DFT results

Compound  Symmetry  Case  Theory  Remark  Result
the gas-phase dissociative ionization e⁻ + CH2ClI → CHClI + H⁺ + 2 e⁻  -  -  PBE0-D3(BJ)//ωB97X-D3(BJ)  -  thermochemical threshold energy at 0 K 17.54 eV
atomic N adsorbed on α-cristobalite SiO2(101) with 4.9 single silanols per nm²  -  surface concentration 0.61E14 cm-2  r2SCAN+rVV10  at best metastable, as a reacted form is lower in r2SCAN+rVV10; a bond of the surface opens  net Bader charge on the adsorbate -0.63 e; vacuum level shift on adsorption 0.10 eV; magnitude of the adsorbate's Hirshfeld spin moment 0.70 μB
a-In–Ga–Zn–O with cation ratio In:Ga:Zn = 4:2:3  -  O atom (bonded to 2 In and 1 Ga; 3.72 Å from the defect) at interstitial H (charge +1; as a hydroxyl; nearest metals Zn at 2.3 Å, In at 2.4 Å, Ga at 2.5 Å, Zn at 2.7 Å and In at 3.0 Å)  r2SCAN meta-GGA  not checked against measurements; a learned potential made the glass; includes a lasting rearrangement of the glass; without the cell's charged background, about 0.2 eV higher per unit of positive charge; with the core hole its sign may differ  initial-state O 1s binding-energy shift (relative to its element's mean in the defect-free film) -0.30 eV; initial-state O 1s binding-energy shift (relative to the same atom without the defect) 0.00 eV
clean Co(0001)  -  reaction [C4H7O]* + HfCl4 → Cl* + [C4H7O]HfCl3* at a full inhibitor layer of butanal (bound by butanal → C4H7O* + ½ H2; 6.1 per nm²), less one molecule per cell,, 1.47 nm² supercell, gas pressure 10 Pa  transition-state theory on rev-vdW-DF2//r2SCAN+rVV10  not checked against measurements; from a constrained structure, not a true saddle; the product can fall back, so it assumes a further step that takes 1 s; the reference layer relaxed to a lower form; the top may be a constrained point on the way into the layer; with estimated vibrations  log10 of the net rate per site in s⁻¹, ignoring competing reactions (150 °C) -9.0; log10 of the net rate per site in s⁻¹, ignoring competing reactions (250 °C) -7.3; log10 of the net rate per site in s⁻¹, ignoring competing reactions (350 °C) -7.2
cyclo[C(CH(CH2)2)CHCC(CH3)(O)CHCH] adsorbed on Ru(10-15)  -  -  RPBE//rev-vdW-DF2  the same calculation in rev-vdW-DF2 missed its lab check  formation energy (against CH4(g), H2O(g) and H2(g)) 12.41 eV
Ruddlesden-Popper Sr4Ti3O10  -  (001) film at +2% biaxial strain, space group Aea2, the ideal Ruddlesden-Popper cell's axes a ≤ b, single domain at 0 K and fixed strain  DFT-LDA  the same calculation in r2SCAN+rVV10 missed its lab check; the cell is polar, so this may be a frozen ferroelectric's response  mean static permittivity 80.0; static permittivity normal to the film 28.5; static permittivity along a 106; static permittivity along b 106; static permittivity along c 28.5
YAl<sub>3</sub>N<sub>4</sub>  Cm, monoclinic  interstitial W (W<sub>i</sub>), alloy with an ordered atomic arrangement  r2SCAN meta-GGA  this charge state isn't settled  distance from the W atom to its nearest neighbour, N (charge +4) 1.87 Å; distance from the W atom to its nearest neighbour, N (charge 0) 1.83 Å; distance from the W atom to its nearest neighbour, N (charge -1) 1.87 Å
alpha-Al<sub>2</sub>O<sub>3</sub>  -  Mo-on-Al substitution (Mo<sub>Al</sub>), defect charge +3, conc. 1E20 cm-3, w/o free-carrier scattering, directional avg.  PBEsol (partly with r2SCAN force constants) + T-matrix and Boltzmann transport  the same calculation in r2SCAN missed its lab check on dopants that give free carriers; the defect's scattering is probably a little low; may not be converged in the phonon mesh  reduction of the lattice thermal conductivity at 300 K 33 %; added thermal resistivity at 300 K 14 m K/kW
monoclinic ZrO<sub>2</sub>  P2<sub>1</sub>/c, monoclinic  interstitial Au diffusion, path: the lowest for long-range travel within one plane, charge +3  r2SCAN meta-GGA  a rival form or path lies close; not checked against measurements  migration volume (positive if pressure raises the barrier) 22.4 Å³; slope of the migration barrier with tensile biaxial strain in the (001) plane 140 meV/%; slope of the migration barrier with tensile strain under uniaxial stress along [100] -57 meV/%
α-AlF3(01-12) at its sixfold site  -  vacancy left by removing a top Al atom (originally bonded to 6 F) and 3 F, 1.92 nm² cell  ωB97M-V//r2SCAN+rVV10  not checked against measurements  change in energy once the other metal atoms can change sites -0.27 eV
TaBr<sub>5</sub>* + SiH<sub>3</sub>* -> TaBr<sub>4</sub>* + SiH<sub>3</sub>Br* on Si-terminated TaSi<sub>2</sub> (10-12)  -  -  RPBE//rev-vdW-DF2  this method puts whole depositions too far uphill  reaction energy (each species adsorbed separately) 0.02 eV
MoP  P-6m2, hexagonal  Ru impurity, element-rich limits at μ<sub>i</sub> = μ<sub>i</sub>(pure element) or where a vacancy formation energy reaches zero, other compounds neglected  RPBE on r2SCAN geometries  not checked against measurements  equilibrium activation energy of diffusion as an interstitial, from its most stable site (Mo-rich) 5.88 eV; equilibrium activation energy of diffusion as an interstitial, from its most stable site (P-rich) 7.13 eV
third transition state in the aqueous cleavage of the Si-Si bond of SiH2(OH)-Si(OH)3 (a cluster model of silicon) by F⁻  -  3 further explicit waters, etchant at 1 mol/L, associative path; at this point: 2 H transfers  ωB97M-V/SMD//B3LYP-D4  -  intrinsic atomic orbital charge on the central Si 1.43 e; intrinsic atomic orbital charge on the leaving Si 1.15 e
Al_Sc defect in the topmost plane of the Sc-terminated (010) surface of ScSi  -  axes c < a < b  rev-vdW-DF2  this method missed its lab check on pure metals; reference state: run without spin, though it may be magnetic  segregation energy (from the like site 4.8 Å deep, negative if this site is favored) -0.51 eV
elementary step CCCC* → CCC* + C* on the silicon-terminated (011) surface of IrSi (indexed with b < a < c)  -  -  harmonic transition-state theory on RPBE//rev-vdW-DF2  the barrier may be too low, as DFT didn't follow the whole path  log10 of the forward rate constant in s⁻¹ (200 °C) -6.6; log10 of the forward rate constant in s⁻¹ (300 °C) -3.3; log10 of the forward rate constant in s⁻¹ (400 °C) -1.0; log10 of the backward rate constant in s⁻¹ (300 °C, per site at unit coverages) 7.0
gas-phase dissociative ionization e⁻ + Ti(NHMe)(OMe)3 → Ti(NHMe)(OMe)2⁺ + OCH3 + 2 e⁻  -  -  ωB97M-V//ωB97X-D3(BJ)  not checked against measurements  thermochemical threshold energy at 0 K 10.33 eV